Compound, Symmetry, System, Method, Electron effective mass [m_0]
ordered Ga0.5Al0.5As0.75Sb0.25, Pm, -, PBEsol, 0.07
ZnSiN2, R3m, -, LDA, 0.26
rhombohedral BiAlO3, R3c, "(0001)-plane biaxial strain: -2.25%, cell clamped out of plane", r²SCAN, 0.35
ordered Cd0.25Mg0.5Zn0.25S0.75Se0.25, Cm, biaxially strained by -2.4% in the (001) plane, GLLB-SC, 0.24